{"compound": "bulk polar orthorhombic (Pca21) ZrO2", "method": "r2SCAN+rVV10", "remark": "not checked against measurements", "volume per cation [Å³]": 33.93, "energy relative to the bulk monoclinic (P21/c) phase [meV per cation]": 34.8}
{"compound": "the reaction MoO2Cl2* + AlH3* → AlH3Cl* + MoO2Cl* on Mo(110)", "method": "r2SCAN+rVV10//rev-vdW-DF2", "remark": "the same calculation in rev-vdW-DF2 missed its lab check; only an estimate, as no saddle converged", "activation barrier from the separately adsorbed reactants [eV]": 1.69}
{"compound": "gas-phase AlH2(SH) fragmentation yielding AlH2 and SH", "method": "CCSD(T)//ωB97X-D3(BJ)", "remark": "not checked against measurements", "bond dissociation energy at 0 K [eV]": 4.13}
{"compound": "an O vacancy in amorphous InGaZnO4 of low density (5.24 g/cm³)", "system": "168-atom sample no. 7", "method": "DFT-r2SCAN", "remark": "a learned potential made the glass; not checked against measurements", "mean energy over all O sites, relative to the most stable form found (charge +2, each only locally relaxed) [eV]": 1.89, "standard deviation of the energy over all O sites (charge +2, each only locally relaxed) [eV]": 0.87}
{"compound": "D022 tantalum trialuminide", "space_group": "I4/mmm", "system": "r2SCAN structure", "method": "r2SCAN + Boltzmann transport with a constant mean free path", "remark": "not checked against measurements", "transverse orbital magnetoresistance Δρ/ρ (averaged over three axes, with field times mean free path at 100 T nm) [%]": 2.8, "transverse orbital magnetoresistance Δρ/ρ (averaged over three axes, with field times mean free path at 1000 T nm) [%]": 90, "longitudinal orbital magnetoresistance Δρ/ρ (averaged over three axes, with field times mean free path at 100 T nm) [%]": 0.74, "longitudinal orbital magnetoresistance Δρ/ρ (averaged over three axes, with field times mean free path at 1000 T nm) [%]": 8.5}
{"compound": "Si-doped (10-11)[1-210] symmetric tilt grain boundary in hcp Ru", "system": "substituting for Ru, 1.52 solute atoms per nm²", "method": "DFT-r2SCAN", "shortest Si-Ru distance [Å]": 2.50, "Bader charge of the Si solute [e]": 0.40, "expansion normal to the boundary, relative to the clean one [Å]": -0.03}
{"compound": "amorphous Ga-Zn oxide (Ga:Zn = 2:1)", "system": "Ga atom (neighbours O at 1.80, 1.82, 1.88 and 2.00 Å; nearest metal Ga at 2.68 Å; 2.4 Å from the defect) at an O vacancy (charge +1; the missing O was bonded to 3 Ga; nearest metals Ga at 1.7 Å, Ga at 2.4 Å, Zn at 3.3 Å, Zn at 3.4 Å and Ga at 3.5 Å)", "method": "DFT-r2SCAN", "remark": "not checked against measurements; a learned potential made the glass; this method's Ga and In couplings were 30 to 70% too small in two measured radicals; the isotropic part lacks core polarization; this form is never the stable one in HSE06", "isotropic ⁶⁹Ga hyperfine coupling [MHz]": 60.4, "principal ⁶⁹Ga hyperfine value (smallest in size) [MHz]": 48.0, "principal ⁶⁹Ga hyperfine value (middle in size) [MHz]": 51.1, "principal ⁶⁹Ga hyperfine value (largest in size) [MHz]": 82.0}
{"compound": "NH4⁺-assisted Si–O cleavage by aqueous HF2⁻ in the Si(OSiH3)F2-OSiH3 model of SiO2", "system": "3 further explicit waters, etchant at 1 mol/L, its parts already together, associative path", "method": "ωB97M-V/SMD//B3LYP-D4", "remark": "this method missed its lab check", "gas-phase electronic part of the Gibbs energy barrier at 25 °C [kJ/mol]": 6.1, "continuum solvation part of the Gibbs energy barrier at 25 °C [kJ/mol]": -50.5, "zero-point part of the Gibbs energy barrier at 25 °C [kJ/mol]": 9.0, "thermal enthalpy part of the Gibbs energy barrier at 25 °C [kJ/mol]": -4.5, "entropic (-TΔS) part of the Gibbs energy barrier at 25 °C [kJ/mol]": 67.6}
{"compound": "interstitial oxygen in an m-HfO2(010) stack contacted on both sides by Pt(111) electrodes", "system": "1.9 Å from the electrode's outer plane at interface 1, 9.4×10¹³ per cm²", "method": "LAK", "remark": "one site in one model; run without spin", "number of Bader electrons that the electrode gains from the defect": -0.94, "Bader charge of the O atom [e]": -1.20}
{"compound": "Si–N bond cleavage in Si(NH2)3-NHSiH3 (a silicon nitride cluster model) by HF2⁻ with NH4⁺ in aqueous solution", "system": "3 further explicit waters, etchant at 1 mol/L, its parts already together, associative path", "method": "ωB97M-V/SMD//B3LYP-D4", "remark": "this method missed its lab check; probably overstates the barrier, as another protonated group would leave first; ωB97M-V's Si-N barriers are far below those from measured etch rates", "gas-phase electronic part of the Gibbs energy barrier at 25 °C [kJ/mol]": 56.5, "continuum solvation part of the Gibbs energy barrier at 25 °C [kJ/mol]": -2.4, "zero-point part of the Gibbs energy barrier at 25 °C [kJ/mol]": -12.6, "thermal enthalpy part of the Gibbs energy barrier at 25 °C [kJ/mol]": -1.2, "entropic (-TΔS) part of the Gibbs energy barrier at 25 °C [kJ/mol]": 2.4}
{"compound": "clean Cu(111)", "system": "full inhibitor layer of (dimethylamino)dimethyl(octyl)silane (bound by SiMe2(nOct)(NMe2) → SiC12H28N* + ½ H2), 1.48 nm² cell, 1.3 molecules per nm²", "method": "optB88-vdW//r2SCAN+rVV10", "remark": "r2SCAN+rVV10 missed its lab check on layers' densities and losses", "mean reaction energy per molecule [eV]": -0.84, "reaction energy of putting back the most weakly held molecule [eV]": -0.96}
{"compound": "Mg-doped wurtzite ZnO with Mg on 16.7% of cation sites", "system": "(0001) film at 0% biaxial strain, one quasi-random Zn40Mg8O48 cell, uniform polarization reversal through the layered hexagonal structure", "method": "r2SCAN+rVV10", "remark": "this method missed its lab check; real films switch at far lower fields", "intrinsic coercive field from the path's steepest slope (forward) [MV/cm]": 25.9, "intrinsic coercive field from the path's steepest slope (backward) [MV/cm]": 25.9}
{"compound": "the gas-phase dissociative ionization e⁻ + HCHO → HCO⁺ + H + 2 e⁻", "method": "r2SCAN-D4//ωB97X-D3(BJ)", "remark": "not checked against measurements", "thermochemical threshold energy at 0 K [eV]": 12.01}
{"compound": "3C-silicon carbide", "space_group": "F-43m", "system": "Al-for-Si substitution, charge -1, no free-carrier scattering, 1e20 defects/cm³", "method": "PBEsol (partly with r2SCAN force constants) + T-matrix and Boltzmann transport", "remark": "the same calculation in r2SCAN missed its lab check on dopants that give free carriers; the defect's scattering is probably a little low", "mean phonon-defect scattering rate from the force-constant change alone (2 THz) [ns⁻¹]": 0.014, "mean phonon-defect scattering rate from the force-constant change alone (3 THz) [ns⁻¹]": 0.071, "mean phonon-defect scattering rate from the force-constant change alone (4 THz) [ns⁻¹]": 0.26, "mean phonon-defect scattering rate from the force-constant change alone (6 THz) [ns⁻¹]": 2.9, "mean phonon-defect scattering rate from the force-constant change alone (8 THz) [ns⁻¹]": 22, "mean phonon-defect scattering rate from the force-constant change alone (12 THz) [ns⁻¹]": 19}
{"compound": "Rh(CH2CHCH2)(CO)2* dissociation into Rh(CH2CHCH2)(CO)* and CO* on Rh(111)", "method": "r2SCAN+rVV10//rev-vdW-DF2", "remark": "the same calculation in rev-vdW-DF2 missed its lab check; the slab's lower magnetic state isn't used", "activation barrier from the adsorbed reactant [eV]": 0.24, "energy of the transition state relative to the gas-phase reactant [eV]": -3.54}
{"compound": "trinickel silicide", "space_group": "Pm-3m", "system": "vacant Si site", "method": "PBEsol + dilute-defect thermodynamics", "remark": "not checked against measurements; it's magnetic in only some functionals", "effective formation energy at low temperature (stoichiometric crystal) [eV]": 2.25}
{"compound": "amorphous oxide with a metal composition of In:Ga:Zn = 5:1:6", "system": "O atom (bonded to 4 Zn; 3.41 Å from the defect) at an O vacancy (charge +2; the missing O was bonded to 2 In and 2 Zn; nearest metals Zn at 2.0 Å, Zn at 2.4 Å, In at 2.4 Å, In at 2.7 Å and Zn at 3.0 Å)", "method": "LAK on r2SCAN geometries", "remark": "such values missed their lab check; a learned potential made the glass", "quadrupole coupling C_Q of ¹⁷O [MHz]": 1.54}
{"compound": "polar o-ZrO2 with 12.5% of the cations replaced by Tm and 3.12% of the O sites left vacant as compensation", "system": "stress-free, one quasi-random Zr28Tm4O62 cell", "method": "DFT-r2SCAN", "remark": "the polar phase is strongly distorted", "mean static permittivity (at fixed strain)": 32.7, "static permittivity along the long axis a (at fixed strain)": 29.2, "static permittivity along b (at fixed strain)": 28.6, "static permittivity along the polar axis c (at fixed strain)": 40.3}
{"compound": "gas-phase dissociative ionization e⁻ + SiH3(OSiMe3) → SiH2(OSiMe3) + H⁺ + 2 e⁻", "method": "CCSD(T)//ωB97X-D3(BJ)", "remark": "not checked against measurements", "thermochemical threshold energy at 0 K [eV]": 17.55}
{"compound": "bare Si(001)-2×1", "system": "band of the antisymmetric Si-H stretch of SiH2 bonded to C and Ge (one mode per cell) at the reacting site after the step SiH3CH3(g) → SiH2CH3* + H* (at neighbouring atoms of two dimers in one row (bare Ge and bare Ge)), 2.4 nm² cell", "method": "r2SCAN+rVV10", "remark": "not checked against measurements; this method's intensities are noisy on Si and Ge, and weak ones by twofold or more; the product may have lower forms", "infrared intensity (per cell, field normal to the surface) [km/mol]": 5.6}
{"compound": "180°-twisted heterobilayer of PtSe2 atop ZrS2 with the stacking sequence AbC AcB", "system": "sites lettered from the bottom, anions in capitals, strained to a common lattice", "method": "rev-vdW-DF2", "remark": "not checked against measurements", "electrostatic potential step (vacuum above minus below) [mV]": 25.7, "interlayer shear mode of rigid layers [cm-1]": 16.6, "interlayer breathing mode of rigid layers [cm-1]": 34.4}
{"compound": "gas-phase reaction [Be(OtBu)2]2 → 2 Be(OtBu)2", "method": "r2SCAN-D4//PBE0-D3(BJ)", "remark": "not checked against measurements", "dissociation enthalpy at 298 K [kJ/mol]": 230.1}
{"compound": "gaseous MoCpF⁺", "system": "quartet, cation of: (cyclopentadienyl)fluoromolybdenum", "method": "ωB97X-D3(BJ)", "shortest Mo-C distance (center to ligand) [Å]": 2.282, "longest Mo-C distance (center to ligand) [Å]": 2.289, "Mo-F distance [Å]": 1.852, "Cp-Mo-F angle [degrees]": 178}
{"compound": "α-quartz SiO2(0001) with 9.7 geminal silanols per nm²", "system": "recoil ejection of O from the surface, kick along the outward normal to the O atom, which has 2 O-Si bonds to the surface and lies 1.51 Å below the highest atom, 1.44 nm² cell at 0 K, one trajectory after a recoil of 12.93 eV", "method": "r2SCAN molecular dynamics", "greatest force pulling the O back [eV/Å]": 6.34, "rise of the O at the greatest force [Å]": 0.98, "angle of its flight from the normal (as the O comes clear) [degrees]": 17, "kinetic energy of its lateral motion (as the O comes clear) [eV]": 0.06, "kinetic energy of the slab (as the O comes clear) [eV]": 1.49, "largest displacement in the slab (as the O comes clear) [Å]": 0.90}